| Formula | Symmetry | Case | Method | Remark | E_form [eV] |
|---|---|---|---|---|---|
| tetragonal NaMnBi | P4/nmm | neutral Mn self-interstitial, 24-atom supercell, referenced to the pure elements | MACE-MPA-0 (machine-learned potential) | - | 1.63 |
| rhombohedral CaGe2P2 | R-3m | neutral interstitial Ar, 35-atom supercell, referenced to the pure elements | rVV10 | - | 4.76 |
| Sc3As2 | Pnma | neutral As vacancy (8-fold site), 40-atom cell, As-rich | GGA-PBEsol | - | 4.17 |
| Cd2Hg3ZnS6 | P3m1 | neutral Cd-on-Zn antisite, 48-atom cell, from the pure elements | HSE06 | doubtful: it includes the strain energy of another functional's geometry | 0.12 |
| tetragonal Ta4FeZn | P4/mcc | neutral Fe vacancy, 24-atom supercell, referenced to the pure elements | HSE06 | doubtful: it includes the strain energy of another functional's geometry | 1.27 |
| hexagonal ZrSSe | P63mc | neutral interstitial O, 24-atom supercell, referenced to the pure elements | HSE06+D3(BJ) | doubtful: it includes the strain energy of another functional's geometry | -1.21 |
| orthorhombic Ba5Bi3O | Fmmm | neutral Ba vacancy (12-fold site), 36-atom supercell, referenced to the pure elements | r2SCAN+D3(BJ) | - | 3.01 |
| orthorhombic Ti2Rh5Si | Pbam | neutral antisite Rh on the Si sublattice, 32-atom supercell, referenced to the pure elements | OFR2 | doubtful: it includes the strain energy of another functional's geometry | 2.85 |